Calculated properties

## polar orthorhombic zirconium(IV) oxide, Coᵢ defect
DD-RSH-CAM results
remark: a lower state may be missing; less sure for a partly filled d or f shell; this method missed its lab check
charge-state transition level (−2/0) referenced to the VBM: 5.71 eV
charge-state transition level (−2/0) under the CBM: 0.77 eV

## a-HfO₂/a-InGaZnO₄ stack, O atom (bonded to 1 H at 0.98 Å, 1 Ga at 1.96 Å, 1 Zn at 1.97 Å and 1 In at 2.26 Å; bonded to the added H; 4.9 Å into the amorphous InGaZnO4 from the interface) at an O vacancy with added 2 H (charge +4; 5.5 Å into the amorphous InGaZnO4 from the interface) in a stack
PBEsol ΔSCF on HSE06 geometries results
remark: atoms' shifts narrowly missed their lab check; one small model of the interface; includes a wider rearrangement of the stack; atoms move off their sites; the passivant doesn't stay bonded at the defect
O 1s XPS peak shift toward higher binding energy from the average position inside the amorphous InGaZnO₄ before the defect is introduced: 1.73 eV
initial-state contribution to the O 1s core-level shift relative to the mean line position inside defect-free amorphous InGaZnO₄: 1.05 eV
final-state contribution to the O 1s core-level shift relative to the mean line inside defect-free amorphous InGaZnO₄: 0.68 eV

## hafnium(IV) silicate (space group I4₁/amd, no. 141), (B_Si + La_Hf) complex, charge -1, Cs symmetry, local vibrational mode: the highest of 2, in a phonon gap
PBEsol at r²SCAN's lattice results
remark: its lab check passed, but had no case like this
harmonic wavenumber ν̃: 769 1/cm

## amorphous InGaZnO₄ with an amorphous SiO₂ overlayer (model #2), Si atom (bonded to 4 O at 1.61 to 1.64 Å; 6.1 Å from the defect's centre; 1.1 Å into the amorphous SiO2 from the interface) at an O vacancy with added H (charge +3; 0.6 Å into the amorphous InGaZnO4 from the interface) in a stack
HSE06 ΔSCF results
remark: atoms' shifts narrowly missed their lab check; one small model of the interface; includes a wider rearrangement of the stack; atoms move off their sites; the passivant doesn't stay bonded at the defect; the frozen core made Si's shifts 12% too large in test molecules
Si 2p XPS peak shift toward higher binding energy from the average position inside the amorphous SiO₂ before the defect is introduced: 0.73 eV

## cobalt disilicide (space group Fm-3m, no. 225), decohesion at a (111) layer of oxygen atoms substituting for silicon, fluorite-type structure, 2.05 O per nm² or 1 per 4 primitive cells of the plane, neutral cell, cut between atomic planes 1.53 Å apart, with Si outermost on both sides
r²SCAN+rVV10 on r²SCAN geometries results
remark: not checked against measurements; r2SCAN probably overstates the clean faces' magnetism
relaxed ΔW_sep per O atom (bulk-to-surface E_seg, negative if embrittling): -1.71 eV
relative change in relaxed work of separation with respect to the pure crystal: -14.6 %
relaxed work of separation W_sep (both surfaces combined): 3.28 J/m^2

## bare (100)-oriented germanium surface with asymmetric dimers in a primitive (2×2) pattern, surface Ge atom (bonded to 3 Ge, and to O of the adsorbate; 0.6 Å below the adsorbate-free surface's top heavy atom) beside intact adsorbed hexafluoroacetylacetone (enol), coverage 0.78 per nm²
PBEsol ΔSCF on r²SCAN+rVV10 geometries results
remark: its lab check passed, but had no case like this; a 3p hole stands in for the 3d one
Ge 3d5/2 binding energy (referenced to the vacuum level of the adsorbate-free surface, calibrated to one measured line): 34.43 eV
Ge 3d5/2 CLS relative to the substrate component: 0.61 eV

## amorphous ternary oxide containing gallium and zinc in a mole ratio of 1 to 1, Zn atom (bonded to 4 O; 2.92 Å from the defect) at an O vacancy holding two H (charge +2; as one H on metal and a hydroxyl; the missing O was bonded to 1 Ga and 2 Zn; nearest metals Ga at 1.7 Å, Zn at 2.1 Å, Zn at 2.1 Å, Zn at 2.9 Å and Zn at 3.8 Å)
r2SCAN results
remark: such values missed their lab check; a learned potential made the glass
⁶⁷Zn quadrupolar coupling constant C_Q: 27.1 MHz
asymmetry η_Q of the quadrupole coupling tensor: 0.43

## amorphous HfO2 with 6.7 F per nm², C atom (bonded to O and Mo; one of 6 alike) of intact adsorbed Mo(CO)6, coverage 0.84 per nm²
HSE06 ΔSCF on r²SCAN+rVV10 geometries results
remark: not checked against measurements; one small patch, and a learned potential made the glass; the surface is metastable, as it has a lower form
core-level C 1s binding-energy shift relative to C bonded to O and Mo in gaseous hexacarbonylmolybdenum: 0.01 eV

## diffusion of Ta along the (10-13)[1-210] symmetric tilt GB in hcp Ru
RPBE results
remark: the same calculation in r2SCAN missed its lab check
diffusion activation energy along [1-210], including any defect formation: 3.25 eV
diffusion activation energy along [30-3-2], including any defect formation: 4.71 eV
activation energy in the easiest direction minus the bulk value: -1.50 eV
activation energy in the easiest direction minus the bulk value, plus the segregation energy: -2.04 eV

## α-cristobalite SiO2(101) with 4.9 single silanols per nm², band of the bend of OH bonded to Hf (one mode per cell) at the reacting site before the step Hf-O-H* + SiMe3(NMe2) → Hf-O-SiMe3* + HNMe2 (earlier: HfCl4 binds at O-H and loses Cl as HCl, then H2O replaces the grafted group's Cl with OH, releasing HCl (three times)), 1.6 nm² cell
rev-vdW-DF2 results
remark: not checked against measurements; less sure, as it couples to atoms that were held
I_IR per cell (E ⊥ surface): 10 km/mol

## reaction Rh(EtCp)(cod)* → Rh(cyclo[CH2CH2CHCHCH2CHCHCH])(EtCp)* + H* on Rh(111) precovered with 5.7 CO per nm², 1.57 nm² cell, cod: 1,5-cyclooctadiene
RPBE//rev-vdW-DF2 results
remark: the barrier may be too high, as the path starts above the reactants' lowest state
E_a from the adsorbed reactant: 1.21 eV
ΔE_a,app (covered − clean), with gas-phase reference states: 0.04 eV

## elemental silicon (space group Fd-3m, no. 227), Hf interstitial at the 30° Shockley partial dislocation, Burgers vector 1/6⟨112⟩, line along ⟨110⟩, glide plane (111), core structure: glide set, with its core atoms paired along the line, one defect per 15.4 Å of line
r2SCAN results
remark: this method missed its lab check
binding energy to the dislocation in charge state +1 (positive = attractive): 0.61 eV
binding energy to the dislocation in charge state +2 (positive = attractive): 0.75 eV
binding energy to the dislocation in charge state 0 (positive = attractive): 0.80 eV

## wurtzite GaN (space group P63mc), Mn on Ga's site next to interstitial N, charge 0, spin 5/2, about C1 symmetry, nucleus: N with 1 N at 1.30 Å, 1 Ga at 1.85 Å and 1 Mn at 1.89 Å, part of the defect, 1.89 Å from the atom with the most spin
r²SCAN on HSE06 geometries results
remark: a state with opposed spins is lower; not HSE06's ground state; in a test radical the isotropic part was over 25% off the all-electron value
isotropic hyperfine parameter A_iso of ¹⁴N: 7.46 MHz
¹⁴N dipolar HFCC A_dip (A∥ = A_iso + 2A_dip): 7.05 MHz

## hydroxylated wurtzite ZnO(0001) with a bridging OH density of 5.6 × 10¹⁴ cm⁻², C atom (in C2H5O; bonded to 2 H, O and C) of the adsorbed product of the step OH* + EtOH → OEt* + H2O, coverage 0.92 per nm²
r²SCAN ΔSCF on r²SCAN+rVV10 geometries results
remark: the slab has an unscreened polarization field; the slab's own field lowers the top's lines by roughly 0.2 eV against the substrate's; the product may have lower forms
C 1s binding energy (referenced to the vacuum level of the adsorbate-free surface, calibrated to one measured line): 289.90 eV

## Ta₂AlC (space group P6₃/mmc, no. 194), diffusion of interstitial silver
PBEsol on r²SCAN geometries results
remark: not checked against measurements
migration energy in the (001) plane: 0.37 eV
transition-state solution energy of Ag, highest saddle, vs. elemental bulk Ag: 2.43 eV

## 4H-SiC(0001), with one OH on each top Si atom, F atom (in F5W; bonded to W; accepting an H bond from O; one of 4 alike) of the adsorbed product of the step O-H* + WF6 → O-WF5* + HF, coverage 1.02 per nm²
r²SCAN on r²SCAN+rVV10 geometries results
remark: an idealized termination; the product may have lower forms
initial-state Bader charge of F (no core hole): -0.63 e
CLS_max − CLS_min for F 1s over like atoms (initial state): 0.24 eV

## B-doped silica glass with B/Si = 4/15 (simulated as Si₃₀B₈O₇₂), reaction B-O + HCl → B-Cl + H-O of one molecule with one B-O bond, lowest found in a search over such bonds
r²SCAN+rVV10 results
remark: barely checked against measurements; the glass is a bond-switching model; probably about 0.2 eV too low, to judge by coupled cluster on molecules; the attacked bond doesn't fully break
E_TS (vs. free gas + empty glass): 0.42 eV

## the aqueous oxidation of the Al-As bond of Al(OH)2(H2O)-AsH2 (a cluster model of AlAs) by Br2, 3 further explicit waters, etchant at 1 mol/L, multistep oxidation
r²SCAN-D4/SMD//B3LYP-D4 results
remark: this method missed its lab check; includes the metal's uptake of water; the metal may hold too few waters
Gibbs free energy of association of the separated reactants into the reactant complex at 25 °C: -3.0 kJ mol⁻¹
relative Gibbs free energy of INT1 vs. separated reactants (bond intact, oxidant split, no new non-water group on the metal, 25 °C): -208.2 kJ mol⁻¹
G(INT2) − G(separated reactants), bond intact, oxidant split, no new ligand other than H2O on the metal, 25 °C: -213.6 kJ mol⁻¹
relative Gibbs energy of TS3 (Al-As scission, 25 °C, separated reactants = 0): -212.1 kJ mol⁻¹
relative Gibbs energy of the post-reaction complex (25 °C, separated reactants as zero): -289.1 kJ mol⁻¹

## (100)-oriented Ir coated with Ir by thermal ALD (CpIr(C4H6), then O₂, then H₂), doses: 10 Pa for 2 s then 100 Pa for 10 s then 100 Pa for 10 s, with 5 s purges
a mean-field microkinetic model on rev-vdW-DF2 (worse than guessing on published processes) results
remark: this model missed its lab check; the model has no sink for the precursor's carbon, so any that stays limits growth; etching; that may be false, as this functional puts deposition too far uphill; the outcome rests on a by-product's vapour pressure, which is very unsure; etching may be this functional's error
net Ir GPC at 400 °C: -5.0 atoms/nm²

## amorphous ternary oxide containing indium and gallium in a mole ratio of 1 to 5, Ga atom (bonded to 5 O; 3.87 Å from the defect) at interstitial H (charge -1; as a hydroxyl; nearest metals Ga at 2.4 Å, Ga at 2.7 Å, In at 2.7 Å, Ga at 2.8 Å and In at 3.2 Å)
LAK on r²SCAN geometries results
remark: such values missed their lab check; a learned potential made the glass; it may ionize in a larger cell; metals trap two of the electrons, and in HSE06 such forms are almost never as stable as charge +1; the sign means little, as η is near 1
⁷¹Ga quadrupolar coupling constant C_Q: 10.5 MHz

## one Ta adatom on the Mo(110) surface biaxially compressed by 3%
r²SCAN+rVV10 results
remark: not checked against measurements
lowest-barrier direction's hop activation energy: 0.507 eV

## α-Al2O3 (space group R-3c), Zr on Al's site, net spin 1 μB at charge 0 and 2 μB at charge -1
HSE06 results
charge-state transition level (−1/0) referenced to the VBM: 7.37 eV
charge-state transition level (−1/0) under the CBM: 0.75 eV

## molybdenum mononitride (space group Pnma, no. 62), Cr_Mo defect
PBEsol on r²SCAN geometries results
Cr site moment, m(Cr): 0.69 μB

## reduced-density amorphous InGaZnO₄ (ρ = 5.24 g cm⁻³), O atom (bonded to 1 In, 1 Ga and 2 Zn; 2.95 Å from the defect) at an O vacancy (charge +2; the missing O was bonded to 1 In, 1 Ga and 1 Zn; nearest metals Ga at 2.4 Å, In at 2.5 Å, Zn at 2.6 Å, Ga at 2.8 Å and Zn at 3.3 Å)
LAK on r²SCAN geometries results
remark: such values missed their lab check; a learned potential made the glass
¹⁷O quadrupole coupling constant (C_Q): 2.88 MHz